Simulation summary

Compound	System	Functional	Remark	Difference in vacancy-mediated diffusion activation energy from Pd self-diffusion, taken as barrier difference less vacancy binding energy [eV]
Re at an Pd site in a-Pd80Si20	mean over sites	PBEsol on r²SCAN geometries	the same calculation in r2SCAN missed its lab check; a learned potential made the glass; some hops differ from the host atom's; only 1 site gave a value; sites were chosen for an easy hop of the host's atom	0.37